Calculated properties

Calculations on Au9CuAg2 (space group Cmmm) with r2SCAN meta-GGA yield a density of states within about 0.4 eV of the Fermi level of 0.262 states/eV per atom.

Calculations on mawsonite (SnFe₂Cu₆S₈) ((001) plane strained biaxially by +3%) with TM (remark: not the ground state) yield a density of states within about 0.4 eV of the Fermi level of 0.440 states/eV per atom, a spin polarisation near the Fermi level of 41.89 % and a largest spin moment on one atom of 2.884 μB.

With DFT (PBEsol), we obtain for cubic perovskite BiBaO₃ (3 GPa) (remark: doubtful: the cells may differ in a second way, such as a distortion that only some of them made, so their differences needn't come from the stated change) a density of states within about 0.4 eV of the Fermi level of 0.143 states/eV per atom.

With optPBE-vdW, we obtain for FeO₂Cl (space group No. 12) a density of states within about 0.4 eV of the Fermi level of 0.593 states/eV per atom, a spin polarisation near the Fermi level of -7.44 % and a largest spin moment on one atom of 3.447 μB.

Calculations on YCu2P2Te2O4 (space group I4/mmm) with rev-vdW-DF2 yield a density of states within about 0.4 eV of the Fermi level of 0.241 states/eV per atom.

Calculations on BiPb₄Nb₄Sb₃ (space group No. 107) with TM yield a density of states within about 0.4 eV of the Fermi level of 0.428 states/eV per atom.

Calculations on Si₃C₂Sn (space group No. 156) (8 GPa) with HSE06 hybrid DFT yield a density of states within about 0.4 eV of the Fermi level of 0.087 states/eV per atom.

Calculations on BaGaP2O8 (space group C2/m) with AM05 yield a density of states within about 0.4 eV of the Fermi level of 0.676 states/eV per atom.

With DFT-LDA, we obtain for Sn₄S₅Se₂Te (space group No. 156) a density of states within about 0.4 eV of the Fermi level of 0.161 states/eV per atom.

With DFT-LDA, we obtain for VHfSe₄ (space group No. 11) (ISPIN = 1) a density of states within about 0.4 eV of the Fermi level of 0.580 states/eV per atom.

Calculations on Ti₃V₂Si₄ (space group No. 14) ((001) plane strained biaxially by -0.75%) with DFT (PBEsol) yield a density of states within about 0.4 eV of the Fermi level of 0.504 states/eV per atom, an energy relative to the unstrained cell of 1.883 meV/atom and a mean in-plane stress, positive in tension of -2.880 GPa.

Calculations on Si₂CAs₄ (space group No. 41) with DFT (PBEsol) yield a density of states within about 0.4 eV of the Fermi level of 0.185 states/eV per atom.